DFT results

Q: What does r2SCAN give for ordered Rb₂Se₀.₅Te₀.₅ in No. 166?
A: The CBM effective mass is 0.32 m₀.

Q: What does r2SCAN give for silver niobium selenide (Ag₃NbSe₄) in No. 215?
A: The CBM effective mass is 1.22 m₀.

Q: What does r2SCAN give for intermetallic Sr₆Cu₂AuBi₃ in No. 71 (remark: doubtful)?
A: The CBM effective mass is 0.15 m₀.

Task: estimate the BEEF-vdW result for cadmium tin selenide (Cd₄SnSe₅) in No. 44.
Answer: CBM effective mass 0.63 m₀

Q: What does HSEsol give for ordered Mg₀.₂Hg₀.₄Zn₀.₄Se in No. 119?
A: The CBM effective mass is 0.10 m₀.

Q: What does BEEF-vdW give for TiAs₂O₆ClF in No. 143 (remark: doubtful)?
A: The CBM effective mass is 2.23 m₀.

Task: estimate the PBEsol result for In₃Al₃P₅As in No. 156 (remark: doubtful).
Answer: CBM effective mass 0.16 m₀

Task: estimate the PBEsol result for magnesium lead tin telluride (MgPb₂SnTe₄) in No. 12.
Answer: CBM effective mass 0.19 m₀

Q: What does r2SCAN give for MgY₂GeN₄ in No. 121?
A: The CBM effective mass is 0.28 m₀.

Task: estimate the mBJ result for zirconium lead oxide (Zr₃PbO₈) in No. 215.
Answer: CBM effective mass 1.51 m₀

Task: estimate the PBEsol result for RbK3Po2 in P-4m2.
Answer: CBM effective mass 0.25 m₀

Q: What does PBEsol+D3(BJ) give for ordered AgTe₀.₂₅S₁.₇₅ in No. 1?
A: The CBM effective mass is 0.47 m₀.

Q: What does r2SCAN give for Rb2ZrF6 in Fm-3m (remark: doubtful: two programs disagree under PBEsol)?
A: The CBM effective mass is 7.57 m₀.

Task: estimate the vdW-DF-cx result for scandium palladium arsenide (ScPdAs) in No. 216 (remark: doubtful).
Answer: CBM effective mass 1.10 m₀

Task: estimate the optB88-vdW result for Cs₂MgC₂O₆ in No. 166 (remark: doubtful: it relaxed to a cell whose proportions differ from the given one's by over 8%).
Answer: CBM effective mass 1.12 m₀

Task: estimate the r2SCAN result for ScBi₃As₄O₁₆ in No. 3 (remark: doubtful: two programs disagree under PBEsol).
Answer: CBM effective mass 1.13 m₀